Computed values

LiSn2Se3 (Immm), pair: Li Sn
functional: PET-MAD, in a cluster expansion on structures that the potential relaxed and DFT didn't
remark: from a poor fit
anti-site defect concentration at T = 1000 K (MLIP-trained CE): 66.7 %
energy of ordering from the cluster expansion of a machine-learned force field: 7 meV atom⁻¹